Simulation summary

## Cd2ZnMgTe4 (Cm, monoclinic)
PET-MAD-S 1.6 (machine-learned potential) results
volume: 33.0 Å³ per atom

## CoNbGe (P4/nmm, tetragonal)
MACE-MPA-0 (machine-learned potential) results
volume: 14.5 Å³ per atom

## Al2FeSi (P6_3/mmc, hexagonal)
r²SCAN results
lowest optical phonon at the zone centre (negative if imaginary): 155.4 cm⁻¹

## Sn4S5Se3 (Pm)
rVV10 results
volume: 24.9 Å³ per atom

## Ga4Zr3HfSb4 (I4mm, tetragonal)
HSE06 results
volume: 21.6 Å³ per atom

## Ta3NbRh4In2 (Amm2), -0.8% biaxial strain in the (010) plane
PBEsol results
remark: without LO-TO splitting
highest zone-center phonon frequency: 244 cm⁻¹

## Zn2Au2La (I4/mmm, tetragonal)
WC results
theoretical band gap: 0.00 eV

## TeOBr2I2 (C2/m, monoclinic), cell parameters taken from WOBr2I2
r²SCAN+rVV10 results
mean distance to the nearest neighbour: 2.444 Å
mean distance from the Te site to its 2 nearest neighbours: 1.887 Å